Relaxed structures from a DFT study of Be on Si's site at the Si core of the basal 90° Shockley partial in SiC (P63mc)

They can include metastable forms and reference structures, such as a clean host or a free molecule. Learned potentials proposed many of the starting structures, and made any amorphous part.

The defect in the dipole's cell (BeC448Si447, charge +2), relaxed in r2SCAN:
896
Lattice="19.5527 -20.1928 -1.5565 17.7566 20.1928 1.5522 0 0 12.3107" pbc="T T T"
Si 8.974 -2.385 -0.184
C 8.888 -5.502 -0.063
C 17.57 -17.964 -0.026
Si 19.368 -17.341 -0.017
C 19.452 -15.45 -0.016
Si 15.943 -14.787 -0.02
Si 21.244 -14.825 -0.014
C 15.97 -12.901 -0.016
C 21.282 -12.924 -0.014
Si 14.21 -12.264 -0.018
Si 19.513 -12.288 -0.013
Si 24.853 -12.316 -0.019
C 14.205 -10.396 -0.016
C 19.52 -10.396 -0.01
C 24.864 -10.404 -0.012
Si 12.431 -9.781 -0.017
Si 17.743 -9.763 -0.011
Si 23.082 -9.763 -0.009
Si 28.432 -9.77 -0.015
C 12.412 -7.911 -0.02
C 17.721 -7.871 -0.007
C 23.074 -7.851 -0.003
C 28.439 -7.836 -0.008
Si 8.882 -7.349 -0.036
Si 14.172 -7.277 -0.011
Si 19.489 -7.243 -0.003
Si 24.854 -7.212 -0.001
Si 30.229 -7.211 -0.017
C 14.131 -5.402 -0.004
C 19.437 -5.352 0.003
C 24.827 -5.298 0.009
C 30.249 -5.284 -0.022
Si 10.643 -4.884 -0.017
Si 5.406 -4.811 -0.022
Si 15.876 -4.746 0.001
Si 21.2 -4.712 0.007
Si 32.071 -4.691 -0.017
Si 26.611 -4.642 0.026
C 10.653 -3.054 -0.005
C 5.486 -2.926 -0.019
C 15.779 -2.855 0.013
C 21.091 -2.816 0.014
C 32.14 -2.777 -0.026
Si 13.992 -2.252 0.011
Si 3.785 -2.239 0.008
Si 19.271 -2.202 0.014
Si 30.354 -2.115 -0.041
C 13.794 -0.365 0.037
C 19.073 -0.315 0.023
C 35.989 -0.302 -0.019
Si 17.253 0.311 0.027
Si 22.585 0.357 0.047
C 26.562 -2.707 0.07
Si 24.669 -2.107 0.052
C 4.048 -0.347 0.067
C 24.404 -0.245 0.053
Si 5.93 0.242 0.122
Si 11.996 0.229 0.077
Si 27.319 0.576 0.158
Si 9.408 0.205 1.204
C 8.07 -3.027 1.363
C 8.971 2.095 1.415
C 20.224 -17.981 1.526
C 22.117 -15.468 1.526
C 16.803 -15.431 1.518
Si 23.92 -14.855 1.521
Si 18.586 -14.806 1.521
C 13.328 -12.874 1.521
C 18.622 -12.912 1.524
C 23.952 -12.943 1.522
Si 16.859 -12.276 1.522
Si 22.178 -12.299 1.525
C 11.55 -10.404 1.522
C 16.86 -10.395 1.526
C 22.19 -10.398 1.529
C 27.539 -10.414 1.524
Si 9.773 -9.8 1.519
Si 15.086 -9.769 1.525
Si 20.408 -9.764 1.53
Si 25.759 -9.764 1.528
C 9.764 -7.939 1.51
C 15.064 -7.889 1.526
C 20.391 -7.864 1.535
C 25.759 -7.839 1.535
Si 11.529 -7.319 1.525
Si 16.825 -7.254 1.532
Si 22.165 -7.231 1.537
Si 27.544 -7.201 1.535
C 6.254 -5.455 1.515
C 11.509 -5.46 1.531
C 16.774 -5.369 1.539
C 22.119 -5.334 1.544
C 27.547 -5.275 1.545
Si 8.027 -4.875 1.457
Si 13.242 -4.783 1.534
Si 18.528 -4.727 1.544
Si 23.89 -4.681 1.546
Si 29.366 -4.657 1.528
C 2.88 -2.871 1.539
C 13.17 -2.894 1.549
C 29.417 -2.739 1.522
Si 6.37 -2.358 1.526
Si 11.397 -2.309 1.53
Si 33.102 -2.174 1.515
C 1.332 -0.317 1.543
C 33.332 -0.278 1.483
Si 35.149 0.34 1.512
Si 29.891 0.433 1.478
C 3.348 2.192 1.547
C 30.071 2.305 1.532
Si 5.181 2.794 1.543
Si 10.757 2.756 1.519
Si 31.862 2.908 1.525
C 5.247 4.694 1.535
C 10.691 4.659 1.534
C 16.076 4.712 1.55
C 31.919 4.786 1.53
Si 7.057 5.303 1.509
Si 12.473 5.314 1.544
Si 28.427 5.47 1.534
C 7.077 7.226 1.528
C 12.446 7.226 1.543
C 17.803 7.249 1.547
C 23.125 7.279 1.545
C 28.429 7.328 1.534
Si 10.656 7.85 1.539
Si 16.015 7.869 1.546
Si 21.345 7.887 1.546
Si 26.654 7.924 1.539
C 10.658 9.771 1.542
C 16.007 9.765 1.545
C 21.33 9.764 1.543
C 26.645 9.78 1.534
Si 14.229 10.401 1.544
Si 19.558 10.396 1.544
Si 24.867 10.386 1.538
C 14.247 12.311 1.544
C 19.57 12.287 1.543
C 24.865 12.251 1.534
Si 16.038 12.929 1.544
Si 21.346 12.899 1.541
C 16.087 14.827 1.545
C 21.385 14.781 1.541
Si 17.886 15.45 1.546
C 17.991 17.348 1.55
Si 16.244 17.994 1.544
C 18.42 -2.832 1.553
C 23.782 -2.786 1.555
Si 16.616 -2.216 1.555
Si 21.949 -2.18 1.555
Si 27.604 -2.122 1.578
C 11.159 -0.42 1.597
C 16.409 -0.33 1.575
C 21.725 -0.297 1.563
Si 3.147 0.301 1.563
Si 14.58 0.286 1.594
Si 19.92 0.327 1.56
Be 24.811 0.572 1.584
C 14.393 2.178 1.558
C 19.744 2.218 1.557
C 24.961 2.324 1.564
Si 16.164 2.821 1.556
Si 21.486 2.862 1.559
Si 26.647 2.973 1.591
C 21.408 4.745 1.553
C 26.677 4.833 1.553
Si 17.844 5.355 1.551
Si 23.155 5.401 1.552
C 27.964 -0.215 1.655
C 6.743 -0.523 1.758
C 8.276 -0.526 2.472
Si 8.807 -2.356 2.906
Si 8.882 -7.335 3.044
C 8.877 -5.477 3.02
C 30.753 -0.244 2.971
Si 32.534 0.37 3.024
Si 7.944 2.717 2.972
C 7.955 4.64 3.027
C 17.564 -17.963 3.053
Si 19.364 -17.34 3.061
C 19.449 -15.449 3.061
Si 15.955 -14.773 3.058
Si 21.241 -14.824 3.063
C 15.977 -12.893 3.062
C 21.281 -12.923 3.064
Si 14.213 -12.265 3.061
Si 19.512 -12.287 3.064
Si 24.855 -12.318 3.059
C 14.208 -10.397 3.064
C 19.519 -10.396 3.068
C 24.865 -10.405 3.066
Si 12.433 -9.786 3.061
Si 17.743 -9.764 3.067
Si 23.083 -9.763 3.069
Si 28.432 -9.769 3.065
C 12.418 -7.921 3.059
C 17.72 -7.872 3.071
C 23.074 -7.851 3.074
C 28.439 -7.837 3.073
Si 14.174 -7.278 3.064
Si 19.489 -7.243 3.074
Si 24.854 -7.211 3.074
Si 30.229 -7.212 3.072
C 14.134 -5.403 3.068
C 19.437 -5.352 3.081
C 24.825 -5.298 3.08
C 30.251 -5.285 3.076
Si 5.406 -4.817 3.064
Si 10.617 -4.827 3.051
Si 15.875 -4.744 3.078
Si 21.2 -4.712 3.084
Si 32.077 -4.698 3.068
Si 26.607 -4.639 3.072
C 5.491 -2.94 3.072
C 10.575 -2.934 3.06
C 15.775 -2.851 3.089
C 21.092 -2.815 3.096
C 32.157 -2.794 3.066
C 26.554 -2.701 3.066
Si 3.78 -2.248 3.078
Si 13.982 -2.246 3.093
Si 19.273 -2.201 3.094
Si 24.659 -2.098 3.065
Si 30.386 -2.123 3.052
C 3.966 -0.351 3.106
C 13.708 -0.364 3.148
C 19.079 -0.315 3.099
C 24.375 -0.25 3.074
C 35.982 -0.301 3.063
Si 5.764 0.239 3.145
Si 0.496 0.321 3.086
Si 17.265 0.312 3.103
Si 22.579 0.348 3.092
C 6.067 2.129 3.066
C 11.669 2.12 3.091
C 17.086 2.204 3.094
C 22.376 2.24 3.1
C 32.699 2.259 3.056
C 27.542 2.394 3.125
Si 2.486 2.829 3.088
Si 13.46 2.782 3.096
Si 18.839 2.842 3.092
Si 24.101 2.911 3.081
Si 34.484 2.875 3.063
Si 29.283 3.027 3.071
C 13.383 4.681 3.086
C 18.752 4.728 3.09
C 24.042 4.79 3.099
C 29.305 4.865 3.067
Si 9.761 5.276 3.067
Si 15.162 5.334 3.088
Si 20.508 5.373 3.088
Si 25.785 5.448 3.085
Si 31.077 5.452 3.069
C 9.759 7.206 3.077
C 15.126 7.238 3.085
C 20.469 7.26 3.085
C 25.776 7.31 3.08
Si 7.978 7.856 3.071
Si 13.335 7.859 3.084
Si 18.686 7.878 3.085
Si 23.997 7.904 3.082
Si 29.314 7.931 3.072
C 13.332 9.768 3.084
C 18.673 9.765 3.083
C 23.985 9.768 3.078
Si 11.553 10.415 3.081
Si 16.899 10.399 3.083
Si 22.211 10.391 3.081
C 11.565 12.344 3.083
C 16.916 12.299 3.083
C 22.216 12.27 3.079
Si 13.363 12.95 3.082
Si 18.698 12.918 3.083
Si 23.989 12.871 3.072
C 18.747 14.809 3.084
C 13.401 14.856 3.08
Si 20.535 15.427 3.083
Si 15.215 15.467 3.082
C 15.31 17.369 3.081
Si 18.903 17.979 3.09
Si 11.825 0.221 3.193
Si 27.831 0.592 3.374
Si 8.339 0.213 4.295
Si 29.952 0.562 4.442
C 8.055 -3.005 4.497
C 8.798 2.08 4.504
C 20.223 -17.979 4.599
Si 22.035 -17.361 4.606
C 22.116 -15.466 4.601
C 16.803 -15.431 4.597
Si 23.919 -14.853 4.596
Si 18.586 -14.807 4.601
C 13.325 -12.879 4.6
C 18.622 -12.912 4.603
C 23.952 -12.942 4.598
Si 16.86 -12.275 4.602
Si 22.178 -12.299 4.602
C 11.551 -10.404 4.6
C 16.86 -10.394 4.606
C 22.189 -10.398 4.607
C 27.538 -10.415 4.601
Si 9.774 -9.801 4.594
Si 15.086 -9.767 4.603
Si 20.409 -9.763 4.607
Si 25.759 -9.764 4.605
C 9.765 -7.941 4.582
C 15.063 -7.886 4.605
C 20.392 -7.862 4.612
C 25.757 -7.838 4.612
Si 11.528 -7.316 4.589
Si 16.824 -7.253 4.61
Si 22.167 -7.23 4.614
Si 27.54 -7.195 4.611
C 6.255 -5.461 4.596
C 11.507 -5.454 4.584
C 16.773 -5.369 4.616
C 22.125 -5.33 4.622
C 27.528 -5.256 4.619
Si 8.019 -4.865 4.556
Si 13.248 -4.794 4.608
Si 18.527 -4.727 4.621
Si 23.899 -4.681 4.621
Si 29.329 -4.622 4.603
C 2.883 -2.865 4.618
C 13.184 -2.915 4.62
C 18.418 -2.833 4.63
C 23.816 -2.776 4.632
C 29.32 -2.635 4.592
Si 11.416 -2.362 4.631
Si 6.373 -2.299 4.608
Si 16.616 -2.217 4.629
Si 21.961 -2.186 4.633
Si 33.109 -2.175 4.597
Si 27.382 -2.111 4.641
C 1.348 -0.318 4.633
C 16.419 -0.331 4.638
C 21.735 -0.299 4.638
C 33.322 -0.278 4.582
Si 14.604 0.288 4.649
Si 19.911 0.329 4.638
Si 35.144 0.341 4.601
Si 25.112 0.4 4.591
C 3.363 2.187 4.631
C 14.408 2.18 4.631
C 19.741 2.218 4.635
C 24.979 2.287 4.638
C 30.144 2.402 4.594
Si 10.687 2.683 4.603
Si 5.202 2.779 4.626
Si 16.17 2.825 4.631
Si 21.479 2.866 4.624
Si 26.668 3.003 4.629
Si 31.9 2.951 4.597
C 10.658 4.618 4.613
C 5.255 4.684 4.615
C 16.08 4.713 4.627
C 21.406 4.747 4.63
C 26.671 4.845 4.632
C 31.942 4.816 4.606
Si 7.064 5.29 4.589
Si 12.456 5.294 4.621
Si 17.846 5.356 4.627
Si 23.149 5.41 4.623
Si 28.431 5.47 4.611
C 7.08 7.218 4.605
C 12.438 7.215 4.621
C 17.804 7.251 4.624
C 23.123 7.283 4.624
C 28.429 7.327 4.614
Si 10.654 7.85 4.616
Si 16.016 7.87 4.623
Si 21.343 7.889 4.623
Si 26.653 7.922 4.616
C 10.658 9.771 4.619
C 16.008 9.766 4.622
C 21.33 9.765 4.62
C 26.644 9.777 4.612
Si 14.229 10.404 4.621
Si 19.557 10.396 4.622
Si 24.868 10.388 4.615
C 14.247 12.314 4.621
C 19.569 12.286 4.621
C 24.866 12.256 4.611
Si 16.038 12.93 4.621
Si 21.345 12.898 4.619
C 16.087 14.828 4.621
C 21.384 14.779 4.62
Si 17.886 15.451 4.623
C 17.99 17.351 4.628
Si 16.241 17.995 4.622
C 6.591 -0.403 4.687
C 26.887 -0.257 4.716
Si 3.175 0.297 4.663
C 11.029 -0.533 4.841
C 9.485 -0.553 5.515
Si 8.974 -2.384 5.972
C 17.571 -17.963 6.13
Si 19.369 -17.341 6.139
C 19.452 -15.449 6.14
Si 15.946 -14.785 6.136
Si 21.244 -14.825 6.141
C 15.971 -12.9 6.139
C 21.282 -12.923 6.142
Si 14.211 -12.263 6.138
Si 19.513 -12.288 6.142
Si 24.853 -12.317 6.137
C 14.206 -10.395 6.14
C 19.52 -10.396 6.145
C 24.864 -10.404 6.144
Si 12.431 -9.781 6.138
Si 17.743 -9.763 6.144
Si 23.082 -9.764 6.146
Si 28.432 -9.77 6.14
C 12.412 -7.911 6.136
C 17.72 -7.871 6.148
C 28.438 -7.836 6.147
Si 8.882 -7.349 6.119
Si 14.172 -7.277 6.144
Si 30.229 -7.211 6.139
C 8.889 -5.502 6.092
C 30.248 -5.282 6.133
Si 10.644 -4.884 6.138
Si 5.406 -4.811 6.133
Si 32.071 -4.69 6.139
C 5.486 -2.926 6.136
C 32.138 -2.775 6.13
Si 30.351 -2.115 6.114
C 35.99 -0.302 6.136
C 30.597 -0.208 6.055
Si 32.492 0.385 6.106
C 11.696 2.121 6.147
C 32.691 2.264 6.138
Si 7.955 2.72 6.091
Si 24.086 2.933 6.144
Si 34.484 2.875 6.146
Si 29.303 2.995 6.14
C 7.959 4.643 6.127
Si 9.761 5.279 6.147
Si 31.075 5.445 6.146
Si 7.978 7.856 6.148
C 23.073 -7.851 6.152
Si 19.489 -7.243 6.152
Si 24.853 -7.215 6.153
C 14.131 -5.402 6.151
C 19.437 -5.352 6.159
C 24.825 -5.301 6.163
Si 15.876 -4.746 6.157
Si 21.2 -4.714 6.161
Si 26.611 -4.652 6.178
C 10.653 -3.054 6.15
C 15.779 -2.855 6.168
C 21.09 -2.816 6.169
C 26.559 -2.714 6.22
Si 13.992 -2.252 6.167
Si 3.785 -2.239 6.163
Si 19.268 -2.202 6.169
Si 24.67 -2.162 6.19
C 13.794 -0.365 6.192
C 4.048 -0.347 6.223
C 19.069 -0.315 6.178
C 24.39 -0.26 6.19
Si 11.996 0.23 6.232
Si 0.49 0.323 6.158
Si 17.249 0.311 6.182
Si 22.516 0.368 6.179
Si 27.461 0.571 6.241
C 6.098 2.139 6.183
C 17.081 2.203 6.174
C 22.373 2.248 6.175
C 27.536 2.367 6.175
Si 13.472 2.794 6.16
Si 18.835 2.842 6.172
C 13.388 4.688 6.161
C 18.75 4.728 6.168
C 24.045 4.791 6.166
C 29.299 4.841 6.15
Si 15.165 5.338 6.163
Si 20.506 5.374 6.166
Si 25.788 5.451 6.165
C 9.76 7.208 6.154
C 15.127 7.24 6.162
C 20.469 7.26 6.163
C 25.775 7.31 6.16
Si 13.336 7.858 6.158
Si 18.685 7.878 6.163
Si 23.996 7.906 6.16
Si 29.314 7.933 6.151
C 13.334 9.766 6.159
C 18.673 9.765 6.161
C 23.985 9.769 6.156
Si 11.554 10.411 6.159
Si 16.898 10.399 6.161
Si 22.211 10.391 6.158
C 11.569 12.335 6.162
C 16.915 12.299 6.16
C 22.216 12.269 6.157
Si 13.365 12.948 6.162
Si 18.698 12.918 6.16
Si 23.99 12.868 6.152
C 18.747 14.81 6.161
C 13.406 14.853 6.162
Si 20.535 15.43 6.161
Si 15.217 15.466 6.161
C 15.314 17.369 6.162
Si 18.905 17.979 6.17
Si 5.93 0.242 6.277
Si 9.408 0.205 7.359
C 8.07 -3.027 7.518
Si 8.027 -4.875 7.612
C 33.336 -0.277 7.637
Si 29.929 0.452 7.64
C 8.971 2.095 7.57
C 20.224 -17.981 7.681
C 22.117 -15.468 7.682
C 16.803 -15.43 7.674
Si 23.92 -14.855 7.676
Si 18.586 -14.806 7.677
C 13.328 -12.873 7.676
C 18.622 -12.912 7.68
C 23.952 -12.943 7.677
Si 16.859 -12.275 7.678
Si 22.178 -12.3 7.681
C 11.55 -10.404 7.677
C 16.86 -10.395 7.681
C 22.189 -10.399 7.685
C 27.539 -10.414 7.679
Si 9.773 -9.8 7.675
Si 15.086 -9.769 7.68
Si 20.408 -9.765 7.685
Si 25.759 -9.765 7.683
C 9.765 -7.939 7.665
C 15.064 -7.889 7.682
C 20.39 -7.864 7.69
C 25.759 -7.84 7.691
Si 11.529 -7.319 7.681
Si 16.825 -7.254 7.688
Si 22.165 -7.234 7.692
Si 27.544 -7.204 7.69
C 6.254 -5.455 7.67
C 11.509 -5.46 7.686
C 16.774 -5.369 7.695
C 22.118 -5.336 7.7
C 27.547 -5.276 7.7
Si 13.242 -4.783 7.689
Si 18.528 -4.727 7.699
Si 23.888 -4.695 7.701
Si 29.366 -4.659 7.684
C 2.88 -2.871 7.694
C 13.17 -2.893 7.704
C 18.42 -2.832 7.709
C 23.784 -2.79 7.712
C 29.412 -2.734 7.678
Si 6.37 -2.358 7.681
Si 11.397 -2.309 7.686
Si 16.614 -2.216 7.711
Si 21.942 -2.19 7.711
Si 33.103 -2.174 7.67
Si 27.596 -2.134 7.73
C 1.332 -0.317 7.699
C 16.408 -0.33 7.731
C 21.722 -0.297 7.718
Si 3.147 0.301 7.719
Si 14.579 0.286 7.75
Si 19.902 0.329 7.716
Si 35.153 0.34 7.667
Si 24.902 0.534 7.723
C 3.348 2.192 7.702
C 14.393 2.178 7.714
C 19.742 2.219 7.712
C 24.958 2.338 7.718
C 30.076 2.315 7.688
Si 5.181 2.794 7.698
Si 10.757 2.756 7.674
Si 16.163 2.822 7.712
Si 21.476 2.872 7.713
Si 31.871 2.914 7.681
Si 26.695 2.985 7.744
C 5.247 4.694 7.69
C 10.691 4.659 7.689
C 16.076 4.712 7.705
C 21.406 4.748 7.708
C 26.674 4.83 7.705
C 31.921 4.79 7.686
Si 7.057 5.303 7.664
Si 12.473 5.314 7.699
Si 17.844 5.355 7.706
Si 23.15 5.406 7.706
Si 28.432 5.473 7.689
C 7.077 7.226 7.683
C 12.446 7.226 7.699
C 17.803 7.25 7.703
C 23.124 7.279 7.7
C 28.427 7.328 7.689
Si 10.656 7.85 7.695
Si 16.015 7.869 7.702
Si 21.344 7.888 7.701
Si 26.653 7.926 7.694
C 10.658 9.771 7.697
C 16.007 9.765 7.7
C 21.331 9.764 7.698
C 26.645 9.78 7.689
Si 14.229 10.401 7.699
Si 19.558 10.396 7.699
Si 24.867 10.387 7.693
C 14.247 12.311 7.7
C 19.57 12.287 7.699
C 24.865 12.252 7.689
Si 16.038 12.929 7.7
Si 21.346 12.899 7.696
C 16.087 14.827 7.7
C 21.385 14.781 7.697
Si 17.886 15.45 7.701
C 17.992 17.348 7.705
Si 16.244 17.995 7.699
C 11.159 -0.42 7.753
C 27.915 -0.22 7.805
C 6.743 -0.523 7.913
C 8.276 -0.526 8.627
Si 8.807 -2.356 9.062
C 30.761 -0.246 9.125
Si 7.944 2.717 9.128
C 17.564 -17.963 9.209
Si 19.364 -17.34 9.217
C 19.449 -15.449 9.217
Si 15.954 -14.774 9.214
Si 21.241 -14.824 9.219
C 15.977 -12.893 9.218
C 21.281 -12.923 9.219
Si 14.212 -12.266 9.217
Si 19.512 -12.288 9.22
Si 24.855 -12.319 9.214
C 14.208 -10.398 9.219
C 19.519 -10.397 9.223
C 24.865 -10.405 9.222
Si 12.433 -9.787 9.216
Si 17.743 -9.764 9.222
Si 23.083 -9.764 9.224
Si 28.432 -9.77 9.22
C 12.418 -7.922 9.214
C 17.72 -7.872 9.226
C 23.074 -7.851 9.23
C 28.439 -7.837 9.229
Si 8.881 -7.336 9.199
Si 14.174 -7.278 9.22
Si 19.489 -7.243 9.23
Si 24.854 -7.214 9.231
Si 30.23 -7.212 9.227
C 8.877 -5.477 9.175
C 14.134 -5.403 9.224
C 19.437 -5.352 9.237
C 24.825 -5.299 9.237
C 30.251 -5.284 9.231
Si 5.406 -4.817 9.219
Si 10.617 -4.828 9.207
Si 15.875 -4.744 9.234
Si 21.2 -4.714 9.242
Si 32.078 -4.698 9.223
Si 26.611 -4.649 9.231
C 5.491 -2.94 9.227
C 10.575 -2.934 9.215
C 15.775 -2.851 9.245
C 32.157 -2.795 9.221
C 26.557 -2.706 9.227
Si 3.78 -2.248 9.233
Si 13.982 -2.246 9.249
Si 24.67 -2.163 9.236
Si 30.387 -2.125 9.209
C 24.397 -0.267 9.244
C 35.983 -0.301 9.219
Si 0.496 0.321 9.241
Si 32.543 0.371 9.179
C 6.067 2.129 9.222
C 11.669 2.12 9.246
C 17.086 2.204 9.25
C 32.7 2.26 9.213
Si 2.486 2.829 9.244
Si 34.486 2.876 9.219
Si 29.288 3.029 9.234
C 7.955 4.64 9.182
C 13.383 4.681 9.241
C 18.752 4.728 9.245
C 24.044 4.792 9.249
C 29.305 4.866 9.223
Si 9.761 5.276 9.223
Si 15.162 5.335 9.244
Si 20.507 5.374 9.247
Si 25.789 5.45 9.247
Si 31.078 5.453 9.226
C 9.759 7.206 9.232
C 15.126 7.238 9.241
C 20.469 7.26 9.241
C 25.776 7.309 9.234
Si 7.978 7.856 9.226
Si 13.335 7.859 9.24
Si 18.686 7.878 9.241
Si 23.996 7.905 9.238
Si 29.314 7.931 9.23
C 13.332 9.768 9.239
C 18.673 9.765 9.238
C 23.985 9.768 9.233
Si 11.553 10.415 9.237
Si 16.899 10.399 9.238
Si 22.211 10.391 9.236
C 11.565 12.344 9.239
C 16.916 12.299 9.238
C 22.216 12.27 9.235
Si 13.363 12.95 9.237
Si 18.698 12.918 9.238
Si 23.989 12.871 9.228
C 18.747 14.809 9.239
C 13.401 14.856 9.235
Si 20.535 15.427 9.238
Si 15.215 15.467 9.238
C 15.311 17.369 9.236
Si 18.903 17.979 9.245
C 21.093 -2.815 9.253
Si 19.271 -2.202 9.251
C 3.966 -0.351 9.261
C 13.707 -0.364 9.304
C 19.08 -0.315 9.258
Si 5.763 0.239 9.3
Si 11.825 0.221 9.348
Si 17.263 0.312 9.26
Si 22.523 0.363 9.26
C 22.373 2.245 9.253
C 27.541 2.394 9.282
Si 13.46 2.782 9.252
Si 18.838 2.843 9.251
Si 24.083 2.933 9.285
Si 27.855 0.594 9.554
Si 8.339 0.213 10.45
Si 29.958 0.556 10.597
Si 9.773 -9.802 10.75
C 9.765 -7.942 10.737
Si 11.528 -7.317 10.744
C 11.507 -5.455 10.739
Si 8.019 -4.865 10.711
C 8.055 -3.005 10.652
C 29.322 -2.634 10.746
C 33.323 -0.278 10.738
C 8.798 2.08 10.659
Si 7.064 5.29 10.744
C 20.223 -17.979 10.755
Si 22.035 -17.361 10.762
C 22.116 -15.467 10.756
C 16.802 -15.432 10.752
Si 23.919 -14.853 10.751
Si 18.585 -14.807 10.757
C 13.324 -12.882 10.755
C 18.622 -12.913 10.759
C 23.952 -12.942 10.753
Si 16.859 -12.276 10.758
Si 22.178 -12.299 10.758
C 11.551 -10.404 10.755
C 16.86 -10.395 10.761
C 22.19 -10.398 10.762
C 27.538 -10.414 10.756
Si 15.086 -9.768 10.758
Si 20.409 -9.763 10.763
Si 25.759 -9.764 10.761
C 15.063 -7.887 10.76
C 20.392 -7.862 10.768
C 25.758 -7.838 10.769
Si 16.824 -7.253 10.765
Si 22.168 -7.23 10.77
Si 27.54 -7.195 10.769
C 6.255 -5.461 10.752
C 16.773 -5.369 10.772
C 22.125 -5.33 10.778
C 27.529 -5.256 10.777
Si 13.248 -4.794 10.763
Si 18.527 -4.727 10.777
Si 23.9 -4.681 10.784
Si 29.33 -4.621 10.759
C 2.883 -2.865 10.774
C 13.184 -2.915 10.776
C 18.418 -2.834 10.786
C 23.819 -2.775 10.794
Si 11.416 -2.362 10.786
Si 6.373 -2.299 10.764
Si 16.616 -2.217 10.785
Si 21.963 -2.187 10.793
Si 33.109 -2.176 10.752
Si 27.385 -2.105 10.809
C 6.591 -0.403 10.842
C 1.348 -0.318 10.789
C 16.42 -0.331 10.794
C 21.749 -0.298 10.806
Si 3.174 0.297 10.818
Si 14.604 0.288 10.805
Si 19.916 0.329 10.8
Si 35.144 0.341 10.757
Si 25.115 0.399 10.823
C 3.363 2.187 10.786
C 14.408 2.18 10.786
C 19.743 2.218 10.791
C 24.975 2.286 10.793
C 30.141 2.398 10.752
Si 10.687 2.683 10.758
Si 5.202 2.779 10.782
Si 16.171 2.825 10.787
Si 21.48 2.866 10.802
Si 31.897 2.949 10.756
Si 26.665 3.002 10.797
C 10.658 4.618 10.769
C 5.255 4.684 10.77
C 16.08 4.713 10.782
C 21.407 4.747 10.785
C 26.67 4.844 10.788
C 31.94 4.815 10.761
Si 12.456 5.294 10.776
Si 17.846 5.356 10.784
Si 23.15 5.41 10.791
Si 28.43 5.468 10.772
C 7.08 7.218 10.761
C 12.438 7.215 10.776
C 17.804 7.25 10.78
C 23.123 7.283 10.777
C 28.429 7.325 10.77
Si 10.654 7.85 10.772
Si 16.016 7.87 10.779
Si 21.343 7.889 10.779
Si 26.653 7.922 10.774
C 10.658 9.771 10.775
C 16.008 9.766 10.777
C 21.33 9.765 10.776
C 26.644 9.777 10.766
Si 14.229 10.404 10.776
Si 19.557 10.396 10.777
Si 24.868 10.388 10.771
C 14.247 12.314 10.776
C 19.569 12.286 10.776
C 24.866 12.256 10.766
Si 16.038 12.93 10.777
Si 21.345 12.898 10.774
C 16.087 14.828 10.777
C 21.384 14.779 10.775
Si 17.886 15.451 10.778
C 17.991 17.351 10.783
Si 16.242 17.995 10.777
C 26.895 -0.25 10.88
C 11.029 -0.533 10.997
C 9.485 -0.553 11.67
C 30.599 -0.21 12.207
Si 7.955 2.72 12.247
Si 0.489 0.323 12.314
Si 32.483 0.381 12.262
C 6.098 2.138 12.338
C 11.696 2.121 12.302
C 17.082 2.203 12.329
C 22.379 2.244 12.332
C 32.689 2.262 12.293
C 27.52 2.361 12.336
Si 13.472 2.794 12.315
Si 18.837 2.841 12.331
Si 34.481 2.873 12.302
Si 29.286 2.979 12.303
C 7.959 4.643 12.282
C 13.388 4.688 12.316
C 18.751 4.727 12.323
C 24.044 4.79 12.318
C 29.295 4.832 12.306
Si 9.761 5.279 12.302
Si 15.165 5.338 12.319
Si 20.508 5.372 12.325
Si 25.785 5.448 12.329
Si 31.07 5.44 12.302
C 9.76 7.208 12.309
C 15.127 7.24 12.317
C 20.469 7.259 12.319
C 25.775 7.31 12.315
Si 7.978 7.856 12.303
Si 13.336 7.858 12.314
Si 18.686 7.878 12.319
Si 23.997 7.905 12.316
Si 29.314 7.932 12.308
C 13.334 9.766 12.314
C 18.673 9.764 12.316
C 23.985 9.769 12.311
Si 11.554 10.411 12.314
Si 16.898 10.399 12.316
Si 22.211 10.391 12.314
C 11.569 12.335 12.317
C 16.915 12.299 12.316
C 22.216 12.269 12.312
Si 13.365 12.947 12.317
Si 18.698 12.918 12.315
Si 23.99 12.868 12.307
C 18.747 14.81 12.316
C 13.406 14.853 12.317
Si 20.535 15.43 12.316
Si 15.217 15.466 12.316
C 15.315 17.368 12.316
Si 18.905 17.979 12.325
Si 24.105 2.912 12.351
